At the r²SCAN+rVV10 level, a free-standing (100) slab of polar orthorhombic (Pca21) ZrO<sub>2</sub> with 6 cation layers (polar c direction, nothing adsorbed, each 51 Å² 1×2 cell with 1 O vacancy and 2 Ga in place of Zr, Ga in the top cation plane) (remark: not checked against measurements; the doped film is only metastable; the k-mesh can miss a band edge) shows an IP (surface near the dopants) of 7.94 eV, an IE (face away from the dopants) of 7.55 eV, an electron affinity of the surface near the dopants of 3.96 eV, an electron affinity (EA) at the face farther from the dopants of 3.57 eV and a calculated bandgap (counting any surface states) of 3.98 eV. At the r²SCAN ΔSCF on r²SCAN+rVV10 geometries level, a surface Pt atom (bonded to 9 Pt, and to Cl of the adsorbate; level with the adsorbate-free surface's top heavy atom; one of 3 alike) beside reacted HCl (split into Cl (on Pt) and H (on Pt)) on pristine Pt(111) (areal coverage of 0.94 per square nanometer) (remark: other products may be lower) shows an E<sub>B</sub>(Pt 4f7/2) (E<sub>F</sub> = 0, calibrated to one experimental line) of 70.98 eV, a Pt 4f7/2 BE shift from the substrate signal of -0.08 eV, an initial-state contribution to the Pt 4f7/2 core-level shift relative to the substrate peak of -0.21 eV and a relaxation contribution to the Pt 4f7/2 chemical shift with respect to the substrate peak of 0.13 eV. At the RPBE//r²SCAN+rVV10 level, 4H-SiC(0001):H (1 ML H on the top Si layer) after substitution of 12.2 H nm⁻² by Cl (A = 0.98 nm² per surface cell) (remark: a rebuilt layer, which a real surface needn't reach; on the hexagonally stacked one of this polytype's two terraces; r2SCAN+rVV10 missed its lab check on level shifts) shows a change in the vacuum level from the unmodified surface, with potentials aligned deep in the slab of 0.58 eV. At the HSE06 level, a pair made of Be substituting for Al and Zr substituting for Al (Be<sub>Al</sub>–Zr<sub>Al</sub>) in AlN (charge +1, spin 1/2, about C1 symmetry, nucleus: N with 4 Al at 1.89 to 1.90 Å, 2.88 Å from the atom with the most spin) shows an a<sub>iso</sub>(¹⁴N) of 3.76 MHz, a dipolar hyperfine coupling T of ¹⁴N (A∥ = A<sub>iso</sub> + 2T) of 2.64 MHz, a ¹⁴N nuclear quadrupole coupling constant of 0.23 MHz, an EFG asymmetry (V<sub>xx</sub> − V<sub>yy</sub>)/V<sub>zz</sub> of 0.46, a N↑ − N↓ in the atom's Voronoi cell of 0.045 electrons and a PAW-sphere s spin population of the atom of 0.002 electrons. At the HSE06 level, a pair made of a substitutional Zn atom and Na at an interstitial site (Zn<sub>Si</sub>–Na<sub>i</sub>) in Si (charge 0, spin 1/2, about Cs symmetry, nucleus: Si with 4 Si at 2.35 to 2.36 Å, 6.05 Å from the atom with the most spin) (remark: probably depends on the cell's size; the isotropic part lacks core polarization) shows a ²⁹Si HFC A<sub>xx</sub> (principal value of smallest magnitude) of -2.79 MHz, a ²⁹Si hyperfine parameter A<sub>2</sub> (principal values ordered by magnitude) of -3.07 MHz and a ²⁹Si A-tensor eigenvalue of greatest magnitude of -13.6 MHz. At the r²SCAN+rVV10//rev-vdW-DF2 level, TiI4 on H-covered, Si-terminated TiSi2(111) (C54 phase, H coverage 17.6 nm⁻²) (lateral cell area: 1.36 nm²) (remark: the same calculation in rev-vdW-DF2 missed its lab check on clean surfaces; the surface itself rearranges; it may split as it lands; an adsorbed state may be short-lived; the layer has a lower arrangement that the search missed; the search may have missed a lower arrangement of the layer; may include a further rebuilding of the surface; it binds differently on the clean surface) shows a ΔΔE_ads vs. clean surface (positive = weaker binding) of 0.80 eV. At the HSE06 level, a pair made of N substituting for As and Si substituting for Ga (N<sub>As</sub>–Si<sub>Ga</sub>) in GaAs (charge 0, spin 1/2, about Cs symmetry, nucleus: Si with 1 N at 1.83 Å and 3 As at 2.45 to 2.46 Å, part of the defect and with the most spin) (remark: this charge is never the stable one; probably depends on the cell's size) shows a N↑ − N↓ in the atom's Voronoi cell of 0.095 electrons, a PAW-sphere s spin population of the atom of 0.035 electrons, a N<sub>p</sub>↑ − N<sub>p</sub>↓ in the atom's PAW sphere of 0.008 electrons and an integrated d spin density inside the atomic PAW sphere of 0.004 electrons. According to r2SCAN, a pair made of Be substituting for Ga and Si substituting for In (Be<sub>Ga</sub>–Si<sub>In</sub>) in CuAu-I ordered In<sub>0.5</sub>Ga<sub>0.5</sub>As (In and Ga in alternate (001) planes (the real alloy is mostly random), charge 0, C1 symmetry, atom: the defect's Be, with 4 As as neighbours) has an Einstein wavenumber ν̃_E in the stiffest direction with the remaining atoms held fixed of 438 1/cm, a middle principal Einstein frequency of the atom with the rest of the lattice held fixed of 411 1/cm and a single-atom vibrational frequency in the softest direction with all other atoms frozen of 354 1/cm. At the r²SCAN molecular dynamics level, one impact of a neutral 50 eV Ar atom on bare W(110) surface (polar angle of incidence 55°, impact parameters of 1.28 Å and 1.59 Å with respect to two first-layer W atoms, surface temperature 0 K, depth counted downward from the top host atom) (remark: one trajectory, not a mean) shows a lattice kinetic energy of the slab at time 0.8 fs of 0.00 eV, a lattice kinetic energy of the slab at time 5 fs of 0.00 eV, a lattice kinetic energy of the slab at time 9.2 fs of 0.00 eV, a lattice kinetic energy of the slab at time 13.4 fs of 0.00 eV, a lattice kinetic energy of the slab at time 17.6 fs of 0.00 eV and a lattice kinetic energy of the slab at time 21.8 fs of 0.00 eV. According to RPBE on rescaled r²SCAN geometries, an excess fluorine atom in a-Ru<sub>72</sub>B<sub>28</sub> (not ZPE-corrected, lowest-energy site of one cell, surrounding Ru atoms at 2.11, 2.13, 2.25 and 2.57 Å) (remark: not checked against measurements; a most stable site has a host atom moved to another place, and a lower one may have been missed; a learned potential made the glass) has a dissolution energy per atom from gaseous F<sub>2</sub> at the most stable site of -0.45 eV. At the rev-vdW-DF2 level, SiFCH<sub>3</sub> adsorbed on Si-terminated ZrSi<sub>2</sub>(021) (axes c < a < b) (remark: this method missed its lab check) shows an E<sub>f</sub> (vs. CH<sub>4</sub>(g), SiH<sub>4</sub>(g), HF(g), H<sub>2</sub>(g)) of -1.77 eV. At the HSE06 on r²SCAN geometries level, an O atom (bonded to 2 Ga and 1 Zn; 3.72 Å from the defect) at interstitial H (charge +1; as a hydroxyl; nearest metals Zn at 2.3 Å, Zn at 2.4 Å, Zn at 2.5 Å, Ga at 2.8 Å and Zn at 2.8 Å) in amorphous mixed oxide of indium, gallium and zinc in the atomic proportions 1:3:6 (remark: such values missed their lab check; a learned potential made the glass) shows a ¹⁷O C_Q of 5.18 MHz. According to HSE06 ΔSCF on r²SCAN geometries, a Ga atom (neighbours O at 1.83, 1.89 and 1.90 Å; H at 1.53 Å; nearest metal Ga at 2.88 Å; 1.53 Å from the defect) at interstitial H (charge -1; as H on metal; nearest metals Ga at 1.5 Å, In at 2.5 Å, Ga at 2.6 Å, Ga at 3.1 Å and In at 3.4 Å) in amorphous indium-gallium oxide (2:1 In:Ga) (remark: not checked against measurements; a learned potential made the glass; usually not the lowest form at this charge; includes a lasting rearrangement of the glass; without the cell's charged background, about 0.2 eV higher per unit of positive charge) has a XPS chemical shift ΔE<sub>b</sub> of the Ga 2p level relative to its mean in the defect-free film of -0.04 eV. At the rev-vdW-DF2//r²SCAN+rVV10 level, the reaction AlMe3 → AlMe2* + Me* (dissociative adsorption) on bare Cu2O(111) (lateral cell size 1.24 nm²) (remark: r2SCAN+rVV10 missed its lab check on barriers; the reference surface relaxed to a lower form; the saddle covers only part of the step) shows an activation energy E<sub>a</sub> measured from the adsorbed state of 0.28 eV, an energy of the transition state with respect to the infinitely separated reactants of -1.84 eV and an activation energy of the backward reaction of 0.72 eV. According to r2SCAN, Bi substituting for Ti (Bi<sub>Ti</sub>) in anatase TiO<sub>2</sub> (spin-polarized, total moment 1 μB at charge state 0 and 0 μB at charge state -1) (remark: one charge is never the lowest (negative U)) has a ΔQ (0/-1) of 1.43 amu^½ Å and a maximum atomic displacement between charge states 0 and -1 of 0.11 angstrom. At the TASK level, the nitrogen vacancy with an added oxygen atom near the interface of Al<sub>2</sub>O<sub>3</sub> deposited on GaN(0001) (depth 0.9 Å in the GaN, N-polar (000-1) face against Al<sub>2</sub>O<sub>3</sub>, interface 2) (remark: one site in one model; one charge is only metastable; the same calculation in HSE06 missed its lab check) shows a Fermi level position above the GaN VBM where the stable charge state changes between +1 and -1 of 3.67 eV.